Q: What does r2SCAN meta-GGA give for the 193Ir Mössbauer spectrum of Sr₂RhIrO₈ in P1̄?
A: The nuclear quadrupole splitting of Ir is -3.06 mm/s, the Vzz(Ir) is -19.4 ×10²¹ V/m² and the EFG asymmetry (Ir) is 0.37.

Task: estimate the r2SCAN+rVV10 result for tetragonal Y₂Ge₂O₇(100) grown on zircon-type ZrSiO₄(100).
Answer: interface dipole potential step ΔV -1.37 eV

Q: What does r2SCAN+rVV10 give for BaIrAuBi₂ in P2₁/m?
A: The magnitude of the Ir quadrupole coupling constant is 124 MHz, the highest Ir NQR frequency is 62.5 MHz, the Vzz(Au) is -5.04 ×10²¹ V/m², the EFG asymmetry (Au) is 0.26, the magnitude of the Au quadrupole coupling constant is 66.7 MHz and the highest Au NQR frequency is 33.7 MHz.

Task: estimate the r2SCAN meta-GGA result for Y₃Pt₂Sn₃ in P6̄2m.
Answer: Vzz(Pt) 22.8 ×10²¹ V/m² and EFG asymmetry (Pt) 0.00

Q: What does r2SCAN meta-GGA give for La₄Ga₂N in C2/m?
A: The EFG asymmetry (Ga) is 0.29, the Vzz(N) is 0.21 ×10²¹ V/m² and the EFG asymmetry (N) is 0.81.

Task: estimate the r2SCAN + spin-orbit coupling result for YMgNi₁₀ in Pmmm.
Answer: orbital moment per Y atom (M ∥ a) -0.005 Bohr magnetons and orbital magnetic moment of yttrium with spins along the b axis -0.004 Bohr magnetons

Q: What does r2SCAN meta-GGA give for amorphous Zr56Ni36Mo8 (remark: a learned potential made the glass; the density missed its lab check)?
A: The Young's modulus is 68.147 GPa, the mean coordination by solid-angle shells is 12.270 and the mean bond length by solid-angle shells is 2.948 Å.

Task: estimate the r2SCAN + spin-orbit coupling result for SrCoAs₂ in Cmcm.
Answer: magnetic anisotropy energy (MAE) 0.12 meV per magnetic atom

Q: What does r2SCAN + spin-orbit coupling give for TiCrMn in Imma?
A: The magnetocrystalline anisotropy K is 0.22 MJ/m³, the magnetic anisotropy energy (MAE) is 0.027 meV per magnetic atom, the magnetic anisotropy field HK is 2.2 T, the magnetic hardness parameter κ is 2.07 and the theoretical maximum energy product is 13 kJ/m³.

Task: estimate the r2SCAN + spin-orbit coupling result for V₃CrIr₄ in Cmmm.
Answer: magnetocrystalline anisotropy K 0.65 MJ/m³ and magnetic anisotropy energy (MAE) 0.11 meV per magnetic atom

Task: estimate the r2SCAN meta-GGA result for the 193Ir Mössbauer spectrum of CaAg₂IrF₈ in P2/m.
Answer: nuclear quadrupole splitting of Ir 1.33 mm/s, Vzz(Ir) 7.50 ×10²¹ V/m² and EFG asymmetry (Ir) 0.97

Task: estimate the r2SCAN meta-GGA result for Ca₅Ga₂As in I4/mcm.
Answer: magnitude of the As quadrupole coupling constant 6.37 MHz and highest As NQR frequency 3.61 MHz

Q: What does r2SCAN meta-GGA give for K3Cr2NpS6 in C2/m?
A: The net magnetization is 0.43 T.

Task: estimate the r2SCAN + spin-orbit coupling result for Ti₆FeNi in I4/mmm.
Answer: orbital moment per Fe atom (M ∥ c) 0.019 Bohr magnetons and orbital moment per Fe atom (M ∥ a) 0.016 Bohr magnetons

Q: What does r2SCAN + spin-orbit coupling give for NiPt₃ in Imm2?
A: The magnetocrystalline anisotropy K is 1.96 MJ/m³, the magnetic anisotropy energy (MAE) is 0.71 meV per magnetic atom, the magnetic anisotropy field HK is 13 T, the magnetic hardness parameter κ is 4.06 and the theoretical maximum energy product is 30 kJ/m³.

Q: What does HSE06 hybrid DFT give for As vacancy in In2AlAs3 in I-4m2 (site 2c at 0 0.5 0.25) (remark: further charges may be stable)?
A: The E(-/+) - E_VBM is 0.70 eV and the E_CBM - E(-/+) is 0.42 eV.

Task: estimate the r2SCAN meta-GGA result for SrHfZrIr₂ in I4̄m2.
Answer: magnitude of the Hf quadrupole coupling constant 1681 MHz and highest Hf NQR frequency 360 MHz

Task: estimate the r2SCAN+U result for BaFe₂(PO₄)₂ in P1.
Answer: root mean square displacement (RMSD) of Ba along the crystallographic a axis at 298 K 0.094 Å, RMS atomic displacement (Ba, b axis, 298 K) 0.095 Å, rms displacement of Ba along c at 298 K 0.103 Å and rms displacement of Fe along c at 298 K 0.089 Å

Task: estimate the r2SCAN with HSE06 band edges result for V on Ta's site in monoclinic RbTaO3 in C2/m (site 4i at 0.26 0 0.7, in the growth that favours it most).
Answer: ΔHf (EF = E_VBM + Eg/2) 1.02 eV

Task: estimate the r2SCAN meta-GGA result for the 193Ir Mössbauer spectrum of Ca2TiIrO6 in P21/c.
Answer: nuclear quadrupole splitting of Ir -0.64 mm/s, Vzz(Ir) -3.87 ×10²¹ V/m² and EFG asymmetry (Ir) 0.68

Task: estimate the r2SCAN meta-GGA result for the 193Ir Mössbauer spectrum of Ba4IrIn in C2/c.
Answer: nuclear quadrupole splitting of Ir -3.51 mm/s, Vzz(Ir) -21.9 ×10²¹ V/m² and EFG asymmetry (Ir) 0.50

Task: estimate the r2SCAN + spin-orbit coupling result for ScCoRuIn in F-43m.
Answer: orbital moment μL of Sc with magnetisation parallel to [1 1̄ 1] -0.006 Bohr magnetons, orbital moment μL of Ru with magnetisation parallel to [1 1̄ 1] 0.011 Bohr magnetons and orbital moment μL of Sc with magnetisation parallel to [110] -0.005 Bohr magnetons

Q: What does GW (G0W0 from r2SCAN) give for Zr2NiRuBi2 in I-42d?
A: The calculated E_gap is 0.67 eV.

Task: estimate the r2SCAN meta-GGA result for Sr₂Ca₃Ga₂ in C2/m.
Answer: average Bader charge of Sr 1.11 e, average Bader charge of Ca 0.97 e and average Bader charge of Ga -2.57 e

Task: estimate the r2SCAN+rVV10 result for Sr₆IrPt in Amm2.
Answer: Vzz(Ir) -5.18 ×10²¹ V/m², EFG asymmetry (Ir) 0.72, magnitude of the Ir quadrupole coupling constant 102 MHz, highest Ir NQR frequency 55.4 MHz, Vzz(Pt) 10.4 ×10²¹ V/m² and EFG asymmetry (Pt) 0.96

Q: What does r2SCAN+rVV10 give for the 197Au Mössbauer spectrum of AuTe₂I in Pmma?
A: The nuclear quadrupole splitting of Au is 1.94 mm/s, the Vzz(Au) is 17.9 ×10²¹ V/m² and the EFG asymmetry (Au) is 0.32.

Q: What does r2SCAN+rVV10 give for the 193Ir Mössbauer spectrum of Ba₂IrN in P4/mmm?
A: The nuclear quadrupole splitting of Ir is -8.78 mm/s, the Vzz(Ir) is -56.9 ×10²¹ V/m² and the EFG asymmetry (Ir) is 0.00.

Task: estimate the r2SCAN meta-GGA result for the 197Au Mössbauer spectrum of CaAu₂Al₂ in I4/mmm.
Answer: nuclear quadrupole splitting of Au -0.61 mm/s, Vzz(Au) -5.77 ×10²¹ V/m² and EFG asymmetry (Au) 0.00

Q: What does r2SCAN meta-GGA give for CeThPt₆ in P4/mmm?
A: The avg. Bader vol. (Ce) is 16.0 Å3, the avg. Bader vol. (Th) is 17.4 Å3 and the avg. Bader vol. (Pt) is 18.9 Å3.

Q: What does r2SCAN meta-GGA give for ScZrIn₂ in Cmmm?
A: The Néel temperature is 116 K, the magnetic ordering temperature in the mean-field approximation is 280 K and the paramagnetic Curie–Weiss temperature is 237 K.

Task: estimate the r2SCAN meta-GGA result for Sr₂PtSi₃ in P6/mmm.
Answer: Vzz(Pt) 42.8 ×10²¹ V/m², EFG asymmetry (Pt) 0.00 and EFG asymmetry (Si) 0.15

Q: What does r2SCAN+U give for a random mixed crystal of CaCrAlO₄ in Pnma?
A: The alloy formation energy relative to the end members is 1.8 meV per atom, the regular-solution interaction parameter is 0.025 eV per shared site and the spin magnetisation per atom is 0.00 μB per atom.